Simulation summary

According to HSE06, a substitutional tin impurity at the phosphorus site (SnP) (4-fold site) in MgP4 [P21/c, no. 14] (1 out of 32) has a lattice parameter along the a axis of 5.213 Å, a unit cell dimension b of 5.117 Å, a c-axis length of 7.582 Å, a ⟨dNN⟩ (dopant site, 2-fold coordination) of 2.514 Å and a relative variation of the volume per atom of 2.028 %. According to HSE06, Lu substituting for Hf (15-fold site) in Hf2TiPd4As4 [P1] (1 in 6) (remark: doubtful: it includes the strain energy of another functional's geometry) has an energy of substitution of -0.33 eV. According to r2SCAN, a substitutional silver impurity at the silicon site (AgSi) (12-fold site) in C49 TiSi2 (1 out of 20) has an energy of substitution of 1.27 eV. According to SCAN+rVV10, an ultrathin sheet of HBiSe2O6 [Cc, no. 9] (1L) has a theoretical Eg of 4.18 eV. According to PET-OMAD-S+D3(BJ) (machine-learned potential), AgAl3In2Se8 [P-4, no. 81] has an aggregate shear-wave velocity VS of 1.958 km/s and a Debye temperature from elastic constants of 224.3 K. At the r²SCAN+D3(BJ) level, the (110) surface of Hf4CuZn3 [P4/mmm] (9.1 Å film) shows a surface energy γ of 2.23 J/m^2. According to HSE06, a slab cut parallel to the (110) plane of Sr2Au2Bi (≈14-Å-thick layer with the outermost Sr substituted by Ca, indices in the ordered crystal's lattice basis) has an electronic density of states near the Fermi level (within about 0.2 eV) of 0.233 states/eV per atom. At the BLYP level, a substitutional lead impurity at the copper site (PbCu) in CuInTe2 [I-42d, no. 122] (1 out of 8) shows a theoretical ε(lowest unoccupied) − ε(highest occupied) of 0.000 eV. At the LDA level, a neutral iron-on-cobalt antisite (FeCo) (next to 12 Co) in FeCo7 [Fm-3m, no. 225] (32 atoms/cell) shows an electronic density of states near the Fermi level (within about 0.4 eV) of 1.288 states/eV per atom, an electron spin polarization in an energy window around EF of -39.67 %, a total spin magnetic moment of the cell of 55.67 Bohr magnetons and a highest spin moment of any atom of 2.620 Bohr magnetons. According to SCAN+rVV10, Mg2NF [Fd-3m, no. 227] has a photon energy at which the absorption coefficient reaches 10 μm⁻¹ of 4.439 eV, an optical reflectivity at a wavelength of 589 nm of 9.499 %, a 589 nm refractive index of 1.883, an imaginary refractive index (589 nm) of 0.106, a 193 nm refractive index of 2.219 and an imaginary refractive index (193 nm) of 0.305. At the r²SCAN+SOC level, the (001) facet of Rh4Pt [I4/m, no. 87] (7.6-Å-thick slab) (remark: doubtful: it includes the strain energy of another functional's geometry) shows a surface energy γ of 2.56 J/m^2. At the PBEsol level, a substitutional silicon impurity at the nitrogen site (SiN) (next to 2 Ga and 2 In) in InGa4N5 [Imm2, no. 44] (1 out of 15) (remark: doubtful) shows an energy of substitution of 4.27 eV.